First-principles data

At the v2-sregTM level, Al2PBi in I-42d, #122 shows a direction-averaged hole mass m_h (harmonic mean) of 0.254 m_0.

At the DFT (r2SCAN) level, Sr4SnGeO8 in C2/m shows a static k value of 16.

At the EAM (force field) level, CoNi2Ag intermetallic in R-3m, #166 shows a softest optical mode frequency at q = 0 (negative if unstable) of 54.39 cm^-1.

According to r2SCAN+SOC, HfTiCu4Al2 intermetallic in P-6m2, #187 has a mean atomic volume of 14 Å³ per atom.